First-principles data

* SiO2(101) (α-cristobalite, 4.9 single silanols/nm²), band of the O-H stretch of hydrogen-bonded OH bonded to Si (the higher in wavenumber of 2 such; one mode per cell) at the reacting site after the step O-H* + SiMe2(NMe2)2 → O-SiMe2(NMe2)* + HNMe2, 1.6 nm² supercell: rev-vdW-DF2 (remark: not checked against measurements; the product may have lower forms) infrared intensity (per cell, field normal to the surface) 0.3 km/mol